Simulation summary

r2SCAN with half a core hole predicts that an O atom (neighbours In at 2.08 Å (which has 5 O), In at 2.11 Å (5 O), In at 2.14 Å (6 O)) in InGaZnO4 in the amorphous phase (defect-free, melt-quenched sample 4, broadened by 1 eV, energy scale aligned to the experimental peak of ZnO) (remark: such values missed their lab check; a learned potential made the glass) has an O K-edge absorption threshold (taken at a cross-section of 0.25 Mb) of 531.03 eV, a centre of gravity of the oxygen K-edge X-ray absorption spectrum over 528–548 eV of 538.14 eV, an energy of the 1st of 2 peaks in the oxygen K-edge X-ray absorption spectrum of 533.0 eV and an energy of the 2nd of 2 maxima in the oxygen K-edge X-ray absorption spectrum of 536.8 eV.
LAK with a full core hole on r2SCAN geometries gives an O atom (neighbours Ga at 1.90 Å (which has 5 O), In at 2.09 Å (6 O), In at 2.14 Å (6 O)) in amorphous In-Ga-Zn oxide (In:Ga:Zn = 5:1:3) (defect-free, quenched sample 3, 1 eV broadening, energy scale calibrated to ZnO's measured peak) (remark: such values missed their lab check; a learned potential made the glass) an O K-edge absorption threshold (taken at a cross-section of 0.25 Mb) of 531.88 eV, a centre of gravity of the oxygen K-edge X-ray absorption spectrum over 528–548 eV of 538.50 eV, an energy of the 1st of 2 peaks in the oxygen K-edge X-ray absorption spectrum of 534.9 eV and an energy of the 2nd of 2 maxima in the oxygen K-edge X-ray absorption spectrum of 540.0 eV.